Computed values

Calculations on the (100) MnFeGe surface in No. 59 (terminated by half a layer of MnFeGe, with MnFeGe beneath) with r2SCAN yield an isotropic part of the surface stress tensor (positive for tension) of 1.0 N/m.

With r2SCAN+rVV10, we obtain for the (011) Ba<sub>4</sub>Fe<sub>3</sub>Se<sub>10</sub> surface in No. 14 (Ba-terminated, with Se beneath) an isotropic part of the surface stress tensor (positive for tension) of 0.4 N/m.

With r2SCAN, we obtain for the (100) A15 tungsten surface (terminated by half a layer of W, with 3 W beneath) an isotropic part of the surface stress tensor (positive for tension) of 3.5 N/m.

With r2SCAN, we obtain for the (110) Nb<sub>2</sub>Ir<sub>2</sub>InSb surface in No. 122 (Nb<sub>2</sub>Ir<sub>2</sub>InSb-terminated, with Nb<sub>2</sub>Ir<sub>2</sub>InSb beneath) an isotropic part of the surface stress tensor (positive for tension) of 2.0 N/m.